First-principles data

Formula, System, Theory, Remark, Result
reaction in water of the H2F3⁻ anion with the silicon nitride model compound Si(NHSiH3)2F-NHSiH3 to break the Si–N bond, "plus 3 explicit H2O, etchant conc. 1 M, proceeding associatively", ωB97M-V/SMD//B3LYP-D4, this method missed its lab check, "ΔG(separated reactants → reactant complex) at 25 °C 25.2 kJ/mol; G(TS1) − G(separated reactants) for Si–F bond formation with H transfer at 25 °C 43.5 kJ/mol; ΔG of the first intermediate (adduct) vs. separated reactants at 25 °C 10.1 kJ/mol; relative Gibbs energy of TS2 (4 H transfers, 25 °C, separated reactants = 0) 23.2 kJ/mol; ΔG of the second intermediate vs. separated reactants (adduct, 25 °C) -8.9 kJ/mol; Gibbs free energy of the third intermediate (adduct) relative to the separated reactants at 25 °C -12.2 kJ/mol"
aqueous cleavage of the Si-Si bond of Si(SiH3)(NH2)(OH)-SiH3 (a cluster model of silicon with nitrogen) by water, "3 additional explicit water molecules, pure water, associative mechanism", PBE0-D3(BJ)/SMD//B3LYP-D4, this method missed its lab check, "ΔG(separated reactants → reactant complex) at 25 °C 7.8 kJ/mol; free energy of TS1 with respect to the isolated reactants at 25 °C (Si–O formation with 2 H transfers) 63.8 kJ/mol; G(adduct intermediate) − G(separated reactants) at 25 °C 3.4 kJ/mol; G_rel(TS2) for Si-Si scission and H transfer (T = 25 °C, isolated reactants = 0) 48.2 kJ/mol; G_rel of the product complex (25 °C, reference: infinitely separated reactants) -86.8 kJ/mol"
the aqueous cleavage of the Si-N bond of Si(NH2)3-NHSiH3 (a cluster model of silicon nitride) by HCl, "3 further explicit waters, etchant at 1 mol/L, its parts already together, associative path", LC-ωPBE-D3(BJ)/SMD//B3LYP-D4, this method missed its lab check, "ΔG(separated reactants → reactant complex) at 25 °C -35.9 kJ/mol; Gibbs free energy of the first transition state (Si-Cl bond formation) relative to the separated reactants at 25 °C 31.0 kJ/mol; G(adduct intermediate) − G(separated reactants) at 25 °C 22.1 kJ/mol; relative free energy of TS2 at 25 °C (Si-N cleavage, separated reactants taken as zero) 28.6 kJ/mol; G_rel of the product complex (25 °C, reference: infinitely separated reactants) -46.5 kJ/mol"
Si cluster model SiH(SiH3)(OH)-SiH3 undergoing Si-Si oxidation by aqueous peroxyacetic acid, "microsolvated by 3 additional H2O, c(etchant) = 1 mol/L, oxidation in multiple steps", r2SCAN-D4/SMD//B3LYP-D4, this method missed its lab check, "ΔG(separated reactants → reactant complex) at 25 °C 17.1 kJ/mol; G(adduct intermediate) − G(separated reactants) at 25 °C 55.1 kJ/mol; Gibbs free energy of TS2 (Si–O bond formation, Si–Si and O–O bond cleavage) relative to the separated reactants at 25 °C 45.8 kJ/mol; G_rel of the product complex (25 °C, reference: infinitely separated reactants) -498.7 kJ/mol"